Computed values

Q: What does GGA-PBE give for rhombohedral B<sub>6</sub>P (space group R-3m) (under uniaxial strain of +1% in the [0001] direction) (remark: without LO-TO splitting)?
A: The highest optical phonon frequency at Γ is 1028 1/cm.

Task: estimate the GGA-PBE result for rhombohedral SnPbSe<sub>2</sub> (space group R-3m) (remark: without LO-TO splitting).
Answer: highest optical phonon frequency at Γ 137 1/cm

Task: estimate the MACE-MPA-0 (machine-learned potential) result for tetragonal Pb<sub>2</sub>MnSr (space group I4/mmm) (remark: not the ground state; without LO-TO splitting).
Answer: highest optical phonon frequency at Γ 151 1/cm

Q: What does SevenNet-l3i5 (machine-learned potential) give for trigonal ScLaO<sub>3</sub> (space group P3m1) (remark: without LO-TO splitting)?
A: The highest optical phonon frequency at Γ is 559 1/cm.

Task: estimate the r²SCAN+rVV10 result for a 2D sheet of HfS<sub>2</sub> (uniaxial strain ε<sub>yy</sub> = +3%, y in-plane and ⊥ shortest lattice vector) (remark: without LO-TO splitting).
Answer: highest optical phonon frequency at Γ 323 1/cm

Q: What does revPBE+D3(BJ) give for rhombohedral SnMgN<sub>2</sub> (space group R3m) (remark: without LO-TO splitting)?
A: The highest optical phonon frequency at Γ is 654 1/cm.

Q: What does GGA-PBEsol give for orthorhombic BC<sub>2</sub>N (space group P222<sub>1</sub>) (-2.4% (010) biaxial strain, out-of-plane dimension fixed) (remark: without LO-TO splitting)?
A: The highest optical phonon frequency at Γ is 1301 1/cm.

Task: estimate the GGA-PBEsol result for ScInN2 (space group Pmn21) (remark: without LO-TO splitting).
Answer: highest optical phonon frequency at Γ 618 1/cm

Task: estimate the SevenNet-l3i5 (machine-learned potential) result for rhombohedral GaAl<sub>2</sub>LuO<sub>6</sub> (space group R3) (remark: without LO-TO splitting).
Answer: highest optical phonon frequency at Γ 680 1/cm

Q: What does GFN1-xTB (tight binding) give for trigonal CSi<sub>3</sub> (space group P3m1) (under uniaxial strain of -0.5% in the [0001] direction) (remark: without LO-TO splitting)?
A: The highest optical phonon frequency at Γ is 638 1/cm.

Task: estimate the PET-OMat-S+D3(BJ) (machine-learned potential) result for Bi2In4SeTe8 (space group Cm) (remark: without LO-TO splitting).
Answer: highest optical phonon frequency at Γ 157 1/cm

Experiment gives LaB6 (Pm-3m) a highest zone-centre phonon of 1242 cm⁻¹ (A1g mode, Raman).
Q: What does GGA-PBE give for cubic LaB<sub>6</sub> (space group Pm-3m) (remark: without LO-TO splitting)?
A: The highest optical phonon frequency at Γ is 1257 1/cm.

Q: What does MACE-MPA-0 (machine-learned potential) give for a 2D sheet of TaSe<sub>2</sub> (uniaxially strained by -0.75% along a shortest lattice vector) (remark: without LO-TO splitting)?
A: The highest optical phonon frequency at Γ is 248 1/cm.

Q: What does DFT-LDA give for WO3 (space group Pm-3m) (+1.6% uniaxial strain along [001], other dimensions held) (remark: without LO-TO splitting)?
A: The highest optical phonon frequency at Γ is 597 1/cm.

Q: What does SevenNet-l3i5 (machine-learned potential) give for half-Heusler BiNiMg (space group F-43m) (remark: without LO-TO splitting)?
A: The highest optical phonon frequency at Γ is 223 1/cm.

Task: estimate the GGA-PBEsol result for cubic HfSb (space group Pm-3m) (remark: without LO-TO splitting).
Answer: highest optical phonon frequency at Γ 135 1/cm